- Al₅GaSe₃S₃, sheet: PBE+D3 formation energy from the elements -0.68 eV/atom
- PbCd₄Se₅ (Imm2, No. 44): PET-MAD-S 1.6 (machine-learned potential) formation energy from the elements -0.68 eV/atom
- WSTe, sheet: PBEsol computed electronic band gap 1.20 eV
- rock salt silver chloride (Fm3̄m, No. 225), neutral chlorine vacancy (V_Cl), 32-atom cell, Ag-rich: PET-OMat-S (machine-learned potential) formation energy E_f 0.45 eV